According to RPBE, As_Si at the coincidence-site-lattice interface between Si-terminated CoSi2(111) and bcc Ta(110) (one solute atom per 1.22 nm², matched at 5:8 surface cells, rotated by 24.7°, Ta strained by 0.5% and -1.5%) (remark: not checked against measurements; an idealized interface, with no sites tried inside the Ta) has an energy change on moving the solute from a substitutional site in bulk CoSi2 to the most stable segregation site of -0.31 eV.

According to DFT (r2SCAN), S in place of Co at the Σ3 (112)[1-10] symmetric tilt boundary of CaF2-structure CoSi2 (substituting on the most open Co site, one solute atom per 1.04 nm²) (remark: not checked against measurements) has an E_seg vs. substitutional solute in bulk CoSi2 (E_seg < 0: segregation favored) of 0.26 eV.

According to DFT (r2SCAN), P_Si at the coincidence-site-lattice interface between Si-terminated CoSi2(111) and N-terminated wurtzite AlN(000-1) (substituting for Si 2.3 Å from the interface plane, one solute atom per 1.10 nm², matched at 9:13 surface cells, rotated by 13.9°, AlN strained by 0.7% and 0.7%) (remark: not checked against measurements; an idealized interface, with no sites tried inside the AlN) has an E_seg vs. substitutional solute in bulk CoSi2 (E_seg < 0: segregation favored) of 0.06 eV.

At the DFT (r2SCAN) level, molybdenum substituted for silicon at the coincidence interface between silicon-terminated CoSi2(111) and ruthenium (0001) (substituting for Si 1.0 Å from the interface plane, one solute atom per 0.86 nm², matched at 7:13 surface cells, rotated by 5.2°, Ru strained by 2% and 2%) (remark: not checked against measurements; an idealized interface, with no sites tried inside the Ru) shows an E_seg vs. substitutional solute in bulk CoSi2 (E_seg < 0: segregation favored) of 1.10 eV.

According to RPBE+D4, substitutional Ru at the Co site of the coincident-site heterointerface between Si-terminated CoSi2(111) and a two-layer graphene stack (one solute atom per 1.10 nm², matched at 3:7 surface cells, rotated by 10.9°, graphene strained by 0.1% and 0.1%) (remark: not checked against measurements; an idealized interface, with no sites tried inside the graphene) has an energy change on moving the solute from a substitutional site in bulk CoSi2 to the most stable segregation site of -0.58 eV.